r²SCAN gives Al2NiPt (space group P4/mmm, #123) (+3% shear strain between [100] and [001]) an average nearest-neighbor distance of 2.547 Å, a smallest first-neighbour distance of nickel of 2.547 Å and a distance from Ni to its farthest first-shell neighbor of 3.203 Å.